Computed values

[MACE-MPA-0 (machine-learned potential)] CdZn2O3 (P3m1), -1% biaxial strain in the (0001) plane: volume = 13.7 Å³ per atom
[MACE-MPA-0 (machine-learned potential)] SrAl2ZrO6 (I-42m), at 2.5 GPa: volume = 10.3 Å³ per atom